{"compound": "Rh(CH2CHCH2)3* dissociation into Rh(CH2CHCH2)2* and CH2CHCH2* on H-precovered Rh(111) (5.1 H/nm²)", "system": "surface cell area 1.57 nm²", "method": "RPBE//rev-vdW-DF2", "remark": "any barrier to entering the layer is left out; only an estimate, as no saddle converged", "energy of the transition state relative to the gas-phase reactant [eV]": 0.42}
{"compound": "GaN in the flat-layer P6_3/mmc-type hexagonal structure (planarity imposed), with Sr on 8.33% and Zr on 8.33% of cation sites", "system": "stress-free, Ga40Sr4Zr4N48 SQS supercell, one configuration", "method": "r2SCAN meta-GGA", "remark": "not checked against measurements", "energy relative to the wurtzite phase [meV per formula unit]": 389.1}
{"compound": "Si* on Al/Co-terminated CoAl(110)", "method": "rev-vdW-DF2", "remark": "this method missed its lab check", "formation energy (against SiH4(g) and H2(g)) [eV]": -0.76}
{"compound": "bare α-Al2O3(0001)", "system": "surface Al atom (bonded to 3 O, and to Se of the adsorbate; 0.6 Å above the adsorbate-free surface's top heavy atom) beside reacted H2Se (split into HSe (on Al) and H (on O)), coverage 0.73 per nm²", "method": "r2SCAN ΔSCF on r2SCAN+rVV10 geometries", "remark": "its lab check passed, but had no case like this; other products may be lower", "core-level Al 2p3/2 binding-energy shift (relative to the substrate's own line) [eV]": -0.32, "initial-state part of the Al 2p3/2 shift (relative to the substrate's own line) [eV]": -0.44, "final-state (screening) part of the Al 2p3/2 shift (relative to the substrate's own line) [eV]": 0.12}